DFT results

Calculations on the Cl_O defect in melt-quenched amorphous InGaZnO4 (quench rate: 270 K/ps) (host O site with Ga/Zn/Zn/In neighbours originally at 1.87/2.03/2.05/2.26 Å) with HISS (remark: a learned potential made the glass; not checked against measurements; one site in one model; includes a lasting rearrangement of the glass) yield an O vacancy filling energy relative to ½Cl2 (q = 0 empty, q = +1 filled, EF at the CBM, negative if exothermic) of -1.55 eV and an O vacancy filling energy relative to ½Cl2 (q = +2 empty, q = +1 filled, EF at the CBM, negative if exothermic) of -1.81 eV.